Calculated properties

## adatom of scandium on the L12 Al3Sc(100) surface terminated by both aluminum and scandium, ideal cut, lowest-energy termination
RPBE results
remark: the same calculation in r2SCAN missed its lab check on pure metals' adatoms; uses lower magnetic states in which it wasn't relaxed
energy barrier to migration: 0.32 eV
Ea of diffusion, formation energy included, stoichiometric crystal at 300 °C: 2.75 eV

## body-centered cubic W, tungsten diffusion via vacancies, path: a nearest-neighbour hop
RPBE results
E_mig: 1.71 eV